1. zinc-blende CdSe: PET-OMat-S (machine-learned potential) bulk modulus 45 GPa [lab value: CdSe (P63mc): bulk modulus = 55 GPa]
2. orthorhombic Al2Ga2PAs3 (space group Amm2, no. 38): DFT-PBEsol bulk modulus 74 GPa
3. cubic ordered AlAs0.25P0.75 (space group P-43m, no. 215): DFT-PBEsol bulk modulus 83 GPa
4. La4Pt4Bi3Sb (space group P-43m): DFT-r2SCAN bulk modulus 86 GPa
5. triclinic Ga4Al2P3As3 (space group P1, no. 1): PET-MAD-S 1.6 (machine-learned potential) bulk modulus 72 GPa
6. rhombohedral NbTaNa2O6 (space group R3, no. 146): SevenNet-l3i5 (machine-learned potential) bulk modulus 109 GPa
7. orthorhombic ordered InSe0.5S0.5 (space group Pmn2_1, no. 31): DFT-PBEsol bulk modulus 32 GPa
8. orthorhombic Nb2TaCN2 (space group Immm, no. 71): PET-OMat-S (machine-learned potential) bulk modulus 277 GPa